Calculated properties

[r2SCAN meta-GGA] Ta2CN (11-20) (space group P3m1), 9.7 Å thick: γ_surf = 1.61 J m-2
[r2SCAN meta-GGA] MoZnInF6 (11-20) (space group P312), 5.5 Å thick: maximum local spin moment = 1.834 Bohr magnetons
[DFT (PBEsol)] SrMgAu (space group Pnma): density of states within about 0.4 eV of the Fermi energy = 0.535 states/eV per atom, G_VRH = 19.19 GPa, VRH-averaged elastic modulus E = 50.50 GPa, Poisson's ratio (Voigt–Reuss–Hill average) = 0.316, longitudinal sound velocity v_l (polycrystalline) = 3.264 km/s, S-wave velocity of the polycrystalline material = 1.694 km/s
[HSE06 hybrid DFT] AuIn2SnBi (11-20) (space group P3m1), 9.0 Å thick (remark: doubtful: it includes the strain energy of another functional's geometry): γ_surf = 0.46 J m-2
[HSE06 hybrid DFT] EuMg2Sb2 (space group P-3m1), arsenic replacing antimony, x_As = 8.33%: density of states within about 0.4 eV of the Fermi energy = 0.003 states/eV per atom, cell spin magnetic moment = 42 Bohr magnetons, maximum local spin moment = 6.997 Bohr magnetons
[HSE06 hybrid DFT] BeZn2Te3 (space group P3m1): bulk modulus B_0 = 51 GPa
[DFT-LDA] Y2SiGeO7 (space group P4_3): m_h* (harmonic average over directions) = 5.766 m0
[DFT (PBEsol)] Mn3Co2 (space group C2/c): volume per atom = 10.1 Å³ per atom